| formula | theory | remark | result |
|---|---|---|---|
| LaScO3/SrZrO3 heterostructure (substrate: BiScO3(001)) | a dielectric-dependent hybrid with spin–orbit coupling | - | VBM of LaScO3 relative to SrZrO3 0.574 eV; calculated band gap of LaScO3 6.18 eV; calculated band gap of SrZrO3 5.88 eV |
| InAs0.375P0.625/CdSe on GaSb(110) | HSE06 with spin–orbit coupling | - | VBM of InAs0.375P0.625 relative to CdSe 0.638 eV; calculated band gap of InAs0.375P0.625 0.579 eV; calculated band gap of CdSe 1.39 eV |
| LaSc0.5Al0.5O3/Ba0.5Sr0.5Ti0.25Ge0.75O3 heterostructure (substrate: LaGaO3(001)) | a dielectric-dependent hybrid with spin–orbit coupling | - | VBM of LaSc0.5Al0.5O3 relative to Ba0.5Sr0.5Ti0.25Ge0.75O3 0.0206 eV; calculated band gap of LaSc0.5Al0.5O3 6.49 eV; calculated band gap of Ba0.5Sr0.5Ti0.25Ge0.75O3 3.78 eV |
| MgSe0.9375Te0.0625/In0.375Ga0.625As on InP(110) | HSE06 with spin–orbit coupling | - | VBM of MgSe0.9375Te0.0625 relative to In0.375Ga0.625As -1.58 eV; calculated band gap of MgSe0.9375Te0.0625 3.20 eV; calculated band gap of In0.375Ga0.625As 0.575 eV |
| ZnTe0.375Se0.625/InP heterostructure (substrate: InP(110)) | HSE06 with spin–orbit coupling | - | VBM of ZnTe0.375Se0.625 relative to InP 0.0434 eV; calculated band gap of ZnTe0.375Se0.625 1.74 eV; calculated band gap of InP 1.38 eV |
| GaN/In0.25Al0.75N on ZnO(10−10) | HSE06 with spin–orbit coupling | this method failed a lab check: barrier for holes | VBM of GaN relative to In0.25Al0.75N 0.288 eV |
| PbZr0.75Ti0.25O3/Sr0.5Pb0.5Hf0.75Ti0.25O3 on Sr0.5Pb0.5Hf0.75Ti0.25O3(001) | a dielectric-dependent hybrid with spin–orbit coupling | - | VBM of PbZr0.75Ti0.25O3 relative to Sr0.5Pb0.5Hf0.75Ti0.25O3 0.0253 eV; calculated band gap of PbZr0.75Ti0.25O3 3.27 eV; calculated band gap of Sr0.5Pb0.5Hf0.75Ti0.25O3 3.54 eV |
| In0.75Al0.1875Ga0.0625P/Zn0.3125Cd0.1875Mg0.5S heterostructure (substrate: GaAs(110)) | HSE06 with spin–orbit coupling | - | VBM of In0.75Al0.1875Ga0.0625P relative to Zn0.3125Cd0.1875Mg0.5S 1.50 eV; calculated band gap of In0.75Al0.1875Ga0.0625P 1.89 eV; calculated band gap of Zn0.3125Cd0.1875Mg0.5S 3.45 eV |
| SrSnO3/Na0.5Ag0.5TaO3 on AgTaO3(001) | a dielectric-dependent hybrid with spin–orbit coupling | - | VBM of SrSnO3 relative to Na0.5Ag0.5TaO3 -1.10 eV; calculated band gap of SrSnO3 4.67 eV; calculated band gap of Na0.5Ag0.5TaO3 3.53 eV |
| KNb0.75Ta0.25O3/BaTiO3 heterostructure (substrate: Ba0.5Pb0.5Hf0.25Sn0.75O3(001)) | a dielectric-dependent hybrid with spin–orbit coupling | - | VBM of KNb0.75Ta0.25O3 relative to BaTiO3 -0.0646 eV; calculated band gap of KNb0.75Ta0.25O3 2.79 eV; calculated band gap of BaTiO3 3.00 eV |
| β-Al0.75Ga1.25O3/β-Ga2O3 on β-Al0.25In0.25Ga1.5O3(010) | a dielectric-dependent hybrid with spin–orbit coupling | this method failed a lab check: barrier for holes | VBM of β-Al0.75Ga1.25O3 relative to β-Ga2O3 -0.00455 eV |
| AlAs0.875Sb0.125/ZnSe on GaAs(110) | HSE06 with spin–orbit coupling | - | VBM of AlAs0.875Sb0.125 relative to ZnSe 0.843 eV; calculated band gap of AlAs0.875Sb0.125 1.60 eV; calculated band gap of ZnSe 2.32 eV |
| β-Ga2O3/β-AlGa0.75In0.25O3 heterostructure (substrate: β-Ga2O3(001)) | a dielectric-dependent hybrid with spin–orbit coupling | this method failed a lab check: barrier for holes | VBM of β-Ga2O3 relative to β-AlGa0.75In0.25O3 0.138 eV |
| InP/CdSe0.625S0.375 heterostructure (substrate: InP(110)) | HSE06 with spin–orbit coupling | - | VBM of InP relative to CdSe0.625S0.375 0.436 eV; calculated band gap of InP 1.38 eV; calculated band gap of CdSe0.625S0.375 1.56 eV |
| NaSbO3/PbTi0.75Sn0.25O3 heterostructure (substrate: SrTiO3(001)) | a dielectric-dependent hybrid with spin–orbit coupling | - | VBM of NaSbO3 relative to PbTi0.75Sn0.25O3 -1.88 eV; calculated band gap of NaSbO3 3.31 eV; calculated band gap of PbTi0.75Sn0.25O3 2.54 eV |
| AgTaO3/BaSnO3 heterostructure (substrate: PrScO3(001)) | a dielectric-dependent hybrid with spin–orbit coupling | - | VBM of AgTaO3 relative to BaSnO3 1.11 eV; calculated band gap of AgTaO3 3.17 eV; calculated band gap of BaSnO3 3.55 eV |
| In0.3125Ga0.6875N/In0.0625Al0.125Ga0.8125N on ZnO(10−10) | HSE06 with spin–orbit coupling | this method failed a lab check: barrier for holes | VBM of In0.3125Ga0.6875N relative to In0.0625Al0.125Ga0.8125N 0.285 eV |
| In0.125Ga0.875N/Al0.125Ga0.875N on GaN(0001) | HSE06 with spin–orbit coupling | this method failed a lab check: barrier for holes | VBM of In0.125Ga0.875N relative to Al0.125Ga0.875N 0.242 eV |
| BaTiO3/LaAl0.5Sc0.5O3 on BaTiO3(001) | a dielectric-dependent hybrid with spin–orbit coupling | - | VBM of BaTiO3 relative to LaAl0.5Sc0.5O3 0.312 eV; calculated band gap of BaTiO3 3.19 eV; calculated band gap of LaAl0.5Sc0.5O3 6.23 eV |
| CdS/GaSb heterostructure (substrate: CdS0.8125Te0.1875(110)) | HSE06 with spin–orbit coupling | - | VBM of CdS relative to GaSb -2.08 eV; calculated band gap of CdS 1.94 eV; calculated band gap of GaSb 0.598 eV |
| β-In0.5Ga1.5O3/β-In0.25Ga1.75O3 on β-In0.5Ga1.5O3(001) | a dielectric-dependent hybrid with spin–orbit coupling | this method failed a lab check: barrier for holes | VBM of β-In0.5Ga1.5O3 relative to β-In0.25Ga1.75O3 0.0283 eV |
| InSb0.5625As0.4375/InSb0.6875As0.3125 heterostructure (substrate: InSb0.5625As0.4375(001)) | HSE06 with spin–orbit coupling | a layer has next to no gap | VBM of InSb0.5625As0.4375 relative to InSb0.6875As0.3125 -0.111 eV |
| Zn0.75Mg0.25O/ZnO heterostructure (substrate: ZnO(10−10)) | HSE06 with spin–orbit coupling | this method failed a lab check: barrier for holes | VBM of Zn0.75Mg0.25O relative to ZnO -0.232 eV |
| Mg0.3125Zn0.6875O/Mg0.25Cd0.125Zn0.625O on GaN(0001) | HSE06 with spin–orbit coupling | this method failed a lab check: barrier for holes | VBM of Mg0.3125Zn0.6875O relative to Mg0.25Cd0.125Zn0.625O -0.0485 eV |